DFT results

amorphous In-Zn mixed oxide with a molar In-to-Zn ratio of 1:1, Zn atom (bonded to 5 O; 3.93 Å from the defect) at an O vacancy (charge +2; the missing O was bonded to 1 In and 3 Zn; nearest metals Zn at 1.9 Å, In at 2.1 Å, Zn at 2.2 Å, Zn at 3.1 Å and Zn at 3.2 Å) by HSE06 on r2SCAN geometries (remark: such values missed their lab check; a learned potential made the glass) -> quadrupole coupling C_Q of ⁶⁷Zn 21.3 MHz
MgO in the rock-salt structure with Be occupying 4 of the 16 Mg sites in the cell, one quasi-random atomic arrangement, (111) film strained -1% along both in-plane directions, symmetry P1, pseudo-cubic axes a, b, c from shortest to longest by GGA-PBEsol (remark: the same calculation in PBEsol on the r2SCAN+rVV10 structure missed its lab check; for one orientation of the dopants) -> optical permittivity along a 3.19, optical permittivity along b 3.19, optical permittivity along c 3.18
monoclinic HfO2 (P21/c), B on Hf's site, charge -1, B relaxed off the site, like an interstitial beside a vacancy, no free-carrier scattering, averaged over directions by r2SCAN + T-matrix and Boltzmann transport (remark: this method missed its lab check on dopants that give free carriers; the defect's scattering is probably a little low; the host's anharmonic force constants fit less well than usual) -> lattice thermal conductivity at 300 K (1e17 defects/cm³) 13.0 W/(m K), lattice thermal conductivity at 300 K (1e18 defects/cm³) 13.0 W/(m K), lattice thermal conductivity at 300 K (1e19 defects/cm³) 12.5 W/(m K), lattice thermal conductivity at 300 K (1e20 defects/cm³) 9.81 W/(m K), lattice thermal conductivity at 300 K (1e21 defects/cm³) 4.68 W/(m K)
reaction Al(acac)(CH3)* → Al(CH3)* + acac* on Ni(111), acac: acetylacetonate by optB88-vdW//rev-vdW-DF2 (remark: this method puts whole depositions too far uphill) -> reaction energy (each species adsorbed separately) 1.02 eV
the aqueous conversion of [Ti(C6H4O2)2(H2O)2] (distorted octahedral, singlet, ligand bound by 4 phenolic O) to [Ti(C6H4O2)(C6H5O2)(OH)(H2O)2] (octahedral, singlet, ligand bound by 3 phenolic O, protonated at phenolic O), balanced by liquid water; ligand, in any protonation state: catecholate by LC-ωPBE-D3(BJ)/SMD//B3LYP-D4 with no outer waters (remark: not checked against measurements) -> standard Gibbs energy change at 25 °C 10.4 kJ/mol
an O vacancy with added 2 H near the interface of amorphous Al2O3 on amorphous InGa3Zn2O8, 2.6 Å into the amorphous InGa3Zn2O8 from interface 1 by HSE (remark: one site in one model; a metastable level; the passivant doesn't stay bonded at the defect; includes a wider rearrangement of the stack; an unsure charge correction; its depth differs with its charge; this method missed its lab check) -> transition level above valence band of amorphous InGa3Zn2O8 (+3/+2) 1.73 eV
ferroelectric orthorhombic phase of HfO2 with 50% Zr on cation sites, the dopants filling neighbouring cation layers perpendicular to [100] one after another, shift-across path via Pbcm (O crosses the cation planes), homogeneous reversal, Hf16Zr16O64 cell, zero stress by GGA-PBEsol (remark: the same calculation in r2SCAN+rVV10 missed its lab check; real films switch at far lower fields) -> intrinsic coercive field from the path's steepest slope (forward) 16.0 MV/cm, intrinsic coercive field from the path's steepest slope (backward) 16.0 MV/cm
gas-phase reaction Al(SiH3)Cl2 → Al(SiH3)Cl + Cl by a collision-limit estimate on r2SCAN-D4//PBE0-D3(BJ) (remark: not checked against measurements) -> log10 of an upper bound on the high-pressure rate constant in s⁻¹ (200 °C) -35.2, log10 of an upper bound on the high-pressure rate constant in s⁻¹ (300 °C) -26.0, log10 of an upper bound on the high-pressure rate constant in s⁻¹ (400 °C) -19.5
V2N (P-31m), W migration by the vacancy mechanism, on V's site, paired with a vacancy of V by PBEsol on r2SCAN geometries (remark: not checked against measurements) -> solute-vacancy binding energy (positive if they attract) 0.27 eV
In on Sn's site in free-standing monolayer 1T-SnSe2 by r2SCAN+rVV10 with spin–orbit coupling (remark: such values missed their lab check) -> transition level above valence band (+2/+1) -0.58 eV, transition level below conduction band (+2/+1) 1.66 eV, transition level relative to the vacuum level (+2/+1) -6.88 eV, transition level above valence band (+1/-1) 0.25 eV, transition level below conduction band (+1/-1) 0.82 eV, transition level relative to the vacuum level (+1/-1) -6.04 eV
amorphous SiO2 with 4.1 OH per nm², etch step (*O)SiF3 + HCl(g) → *OH + SiClF3(g) (HCl breaking the last Si-O back bond; once the site has reacted with 2 HF), at a site where one Si atom starts bonded to F at 1.56, F at 1.57, F at 1.57, O at 1.60 Å, 1.45 nm² cell by ωB97M-V//r2SCAN+rVV10 (remark: not checked against measurements; one patch of a glass that a learned potential made; one site of one small amorphous model; the surface is metastable, as it has a lower form) -> adsorption energy before reaction (negative if bound) -0.37 eV, reaction energy (from the separated reactants to the separated products) 0.55 eV, reaction energy (from the separated reactants to the separated products, at the best site found) 0.38 eV, reaction energy (from the separated reactants to the adsorbed products, before desorption) 0.15 eV
tetragonal CuAl2 (I4/mcm), interstitial helium diffusion, along the [001] axis of maximum diffusivity by r2SCAN + harmonic transition-state theory (remark: not checked against measurements; most of the impurity would be trapped at vacancies, so a measured diffusivity would be lower) -> log10 of the diffusivity in m²/s (100 °C) -14.4, log10 of the diffusivity in m²/s (400 °C) -10.8, log10 of the diffusivity in m²/s (800 °C) -9.1, activation energy of diffusion (Arrhenius slope at 400 °C) 0.60 eV, log10 of the diffusion prefactor D0 in m²/s (400 °C) -6.3
hydrogen interstitial (H_i) in a-In-Ga-Zn-O with In:Ga:Zn = 3:1:2, number of atoms: 168, sample index: 3 by HSE06 (relaxed in HSE06) + transition-state theory with r2SCAN prefactors (remark: a learned potential made the glass; the activation energy is too high, to judge by measurements; corrected for the glass's own relaxation) -> activation energy of the defect's diffusivity (charge +1, 100 to 400 °C) 1.27 eV, log10 of the diffusivity's Arrhenius prefactor in cm²/s (charge +1, 100 to 400 °C) -1.8
Si3Ge:Sb (P-4m2, [Sb] = 7.5×10²⁰ cm⁻³, 6.25% of Ge sites), ordered alloy phase, periodic dopants in the neutral charge state, undoped r2SCAN lattice vectors, spin-orbit effects omitted by r²SCAN (remark: the same calculation in HSE06 missed its lab check) -> calculated change in the band gap (undoped host with as many electrons in jellium) -0.001 eV
AlCl2F* on Al/Ni-terminated NiAl(110) by optB88-vdW//rev-vdW-DF2 (remark: the same calculation in rev-vdW-DF2 missed its lab check) -> adsorption energy (negative if bound) -1.83 eV, formation energy (against Al(s), HCl(g), HF(g) and H2(g)) -5.38 eV
(10-14) surface of NiCl2, reaction Ni* + 2 Cl* + N2H4(g) → Ni vacancy + NiCl2(N2H4)(g) at a top Ni atom (originally bonded to 5 Cl), surface area of 1.44 nm² per cell by rev-vdW-DF2//r2SCAN+rVV10 (remark: not checked against measurements) -> overall reaction energy per atom removed 1.59 eV